Computed values

## SrBiBS₄ [P-1], neutral S on the Bi site (S_Bi), supercell size: 28 atoms
HSE12s results
computed HOMO-LUMO energy gap ΔEHL: 1.177 eV
net spin magnetization integrated over the cell: 1 μB
largest atomic spin magnetic moment: 0.250 μB

## Ba3Ti2S7 [I4/mmm]
TM results
computed HOMO-LUMO energy gap ΔEHL: 0.025 eV

## ordered GaP₀.₆₂₅Sb₀.₃₇₅ [R3]
r2SCAN results
computed HOMO-LUMO energy gap ΔEHL: 0.000 eV

## TaNb₇As₃P₅ [C2], neutral As vacancy (V_As) (next to 4 Nb and 2 Ta), supercell size: 32 atoms
HSE06 results
computed HOMO-LUMO energy gap ΔEHL: 0.000 eV